| compound | symmetry | system | method | remark | result |
|---|---|---|---|---|---|
| SnGe2SeTe2 | P3m1 | neutral Te-on-Ge antisite defect (next to 6 Te), calculated in a cell of 24 atoms | PW91 | doubtful: the moment doesn't fit the electron count, so bands are partly filled on this k-mesh | total spin moment m_s of the cell 1.665 Bohr magnetons; largest atomic spin magnetic moment 0.271 Bohr magnetons |
| ordered K0.25Na0.75I | Pm-3m | substitutional Te impurity at the I site (next to 6 Na), 1 of 16 replaced | mBJ | - | total spin moment m_s of the cell 1 Bohr magnetons; largest atomic spin magnetic moment 0.465 Bohr magnetons |
| Ga3AlN4 | Pmc21 | Mg substituting for Al, 1 in 4 | LDA | doubtful | total spin moment m_s of the cell 0.458 Bohr magnetons; largest atomic spin magnetic moment 0.095 Bohr magnetons |
| YScInN3 | Pmmm | neutral interstitial Y, calculated in a cell of 24 atoms | PBE | - | total spin moment m_s of the cell 0.978 Bohr magnetons; largest atomic spin magnetic moment 0.114 Bohr magnetons |
| yttrium niobate (YNbO4) | P2_1 | neutral Li at an interstitial site, calculated in a cell of 24 atoms | r2SCAN | - | total spin moment m_s of the cell 1 Bohr magnetons; largest atomic spin magnetic moment 0.422 Bohr magnetons |
| boron nitride (BN) | - | substitutional Si impurity at the B site in a sheet, 11.1% Si doping | LDA | - | total spin moment m_s of the cell 1 Bohr magnetons; largest atomic spin magnetic moment 0.756 Bohr magnetons |
| LuFeGaO4 | R3m | neutral Fe-on-Lu antisite defect, calculated in a cell of 28 atoms | PBE | - | total spin moment m_s of the cell 21.01 Bohr magnetons; largest atomic spin magnetic moment 3.676 Bohr magnetons |
| kesterite CZTSe | - | substitutional Mn impurity at the Cu site (site 1 of 2), doped at 1 in 8, biaxially strained by +2.4% in the (001) plane | optB86b-vdW | doubtful: the moment doesn't fit the electron count, so bands are partly filled on this k-mesh | total spin moment m_s of the cell 4.445 Bohr magnetons; largest atomic spin magnetic moment 4.022 Bohr magnetons |
| GaAl3O6 | R3 | Zn substituting for Ga, 1 in 4 | RPBE | doubtful: a missing or small moment may come from starting with too little spin, or none | total spin moment m_s of the cell 0.000 Bohr magnetons; largest atomic spin magnetic moment 0.000 Bohr magnetons |
| Sn2BrI3 | P3m1 | neutral Sn vacancy (next to 6 I), 24-atom cell | PBE+D3(BJ) | doubtful: the moment doesn't fit the electron count, so bands are partly filled on this k-mesh | total spin moment m_s of the cell 0.661 Bohr magnetons; largest atomic spin magnetic moment 0.035 Bohr magnetons |
| TlI | Cmcm | Te substituting for I, 1 in 12 | optB88-vdW | doubtful | total spin moment m_s of the cell 0.206 Bohr magnetons; largest atomic spin magnetic moment 0.100 Bohr magnetons |
| silica (SiO2) | C2 | neutral Si vacancy (site 1 of 3), calculated in a cell of 24 atoms | r2SCAN+D3(BJ) | - | total spin moment m_s of the cell 4 Bohr magnetons; largest atomic spin magnetic moment 0.873 Bohr magnetons |
| MnBiS2Cl | C2/m | neutral S-on-Cl antisite defect, calculated in a cell of 30 atoms | PBEsol | - | total spin moment m_s of the cell 29 Bohr magnetons; largest atomic spin magnetic moment 4.222 Bohr magnetons |
| rutile vanadium dioxide | - | neutral O vacancy, calculated in a cell of 24 atoms | LAK | doubtful | total spin moment m_s of the cell 10 Bohr magnetons |
| HgZnSeTe | P3m1 | neutral Hg interstitial, 36-atom cell | r2SCAN | doubtful | total spin moment m_s of the cell 0.249 Bohr magnetons; largest atomic spin magnetic moment 0.065 Bohr magnetons |
| spinel iron chromite | - | neutral Fe-on-Cr antisite defect, calculated in a cell of 28 atoms | PBE | - | total spin moment m_s of the cell 8.149 Bohr magnetons; largest atomic spin magnetic moment 3.457 Bohr magnetons |
| Mn3AgN | C222 | Mg substituting for Mn (site 2 of 2), 1 in 18 | HSE03 | - | total spin moment m_s of the cell 3.554 Bohr magnetons; largest atomic spin magnetic moment 3.332 Bohr magnetons |
| cubic antiperovskite lithium oxychloride | - | substitutional N impurity at the O site, 1 of 8 replaced | AM05 | - | total spin moment m_s of the cell 0.998 Bohr magnetons; largest atomic spin magnetic moment 0.530 Bohr magnetons |
| HfSSe | P-3m1 | substitutional P impurity at the S site, 12.5% P doping | LDA | doubtful | total spin moment m_s of the cell 0.000 Bohr magnetons; largest atomic spin magnetic moment 0.000 Bohr magnetons |
| ordered Hf0.5Zr0.5O2 | P-4m2 | neutral Hf vacancy, calculated in a cell of 24 atoms | PBE | - | total spin moment m_s of the cell 4.001 Bohr magnetons; largest atomic spin magnetic moment 0.577 Bohr magnetons |
| MgY2Te4 | P-6m2 | neutral Y-on-Mg antisite defect, calculated in a cell of 28 atoms | PBEsol | doubtful | total spin moment m_s of the cell 0.984 Bohr magnetons |
| ordered In0.25Ga0.25Al0.5N | Pmm2 | neutral Ga vacancy, calculated in a cell of 32 atoms | HSE06@PBE | - | total spin moment m_s of the cell 3 Bohr magnetons; largest atomic spin magnetic moment 0.233 Bohr magnetons |
| ordered Zr0.5Ti0.5O2 | Pmma | substitutional Nb impurity at the Ti site, 25% Nb doping | HSE03 | doubtful | total spin moment m_s of the cell 0.000 Bohr magnetons; largest atomic spin magnetic moment 0.000 Bohr magnetons |
| 8H-ZnS | P63mc | neutral Zn vacancy (site 3 of 4), 48-atom cell | r2SCAN | doubtful: the moment doesn't fit the electron count, so bands are partly filled on this k-mesh | total spin moment m_s of the cell 1.062 Bohr magnetons; largest atomic spin magnetic moment 0.128 Bohr magnetons |
| In3PAs2 | I-4m2 | neutral As vacancy, biaxially strained by -1.5% in the (001) plane, cell of 30 atoms | revPBE | doubtful: the moment doesn't fit the electron count, so bands are partly filled on this k-mesh | total spin moment m_s of the cell 0.636 Bohr magnetons; largest atomic spin magnetic moment 0.071 Bohr magnetons |
| ordered AlSe0.75S0.25 | P3m1 | substitutional Ge impurity at the Al site (site 4 of 4), 1 of 16 replaced | LDA | doubtful | total spin moment m_s of the cell 0.000 Bohr magnetons; largest atomic spin magnetic moment 0.000 Bohr magnetons |
| K6Si2O7 | P21/c | neutral K vacancy (site 1 of 3), 30-atom cell | PBEsol | - | total spin moment m_s of the cell 1 Bohr magnetons; largest atomic spin magnetic moment 0.088 Bohr magnetons |
| ordered Mg0.5Cd0.5S0.5Se0.5 | P3m1 | neutral Cd vacancy, calculated in a cell of 36 atoms | r2SCAN | doubtful | total spin moment m_s of the cell 0.500 Bohr magnetons; largest atomic spin magnetic moment 0.128 Bohr magnetons |
| ScHO2 | Cmc2_1 | substitutional N impurity at the O site (3-fold site), 6.25% N doping | r2SCAN+D3(BJ) | - | total spin moment m_s of the cell 1 Bohr magnetons |
| ordered LiTa0.5Nb0.5O3 | R3 | substitutional Zr impurity at the Nb site, 1 of 4 replaced | PBEsol | doubtful | total spin moment m_s of the cell 0.999 Bohr magnetons; largest atomic spin magnetic moment 0.109 Bohr magnetons |
| cadmium sulphide (CdS) | P-3m1 | substitutional Sb impurity at the Cd site, 1 of 18 replaced | r2SCAN | doubtful | total spin moment m_s of the cell 0.249 Bohr magnetons; largest atomic spin magnetic moment 0.052 Bohr magnetons |
| beta-lithium orthovanadate | - | neutral vanadium vacancy, calculated in a cell of 32 atoms | PBEsol | - | total spin moment m_s of the cell 0.999 Bohr magnetons; largest atomic spin magnetic moment 0.376 Bohr magnetons |